First-principles data

At the r2SCAN meta-GGA level, Sr2NiCuAs2 (space group P-6m2) shows a lattice parameter a of 4.139 angstrom and a unit-cell parameter c of 8.867 angstrom.

According to r2SCAN meta-GGA, S substituting for O (site 2 of 4) in Bi2Al4O9 (space group Pbam) (1 in 18) has a lattice parameter a of 7.642 angstrom, a unit cell dimension b of 8.467 angstrom, a unit-cell parameter c of 5.764 angstrom, an average bond length at the dopant site (2 nearest neighbors) of 2.309 angstrom and a change in average atomic volume of 4.136 %.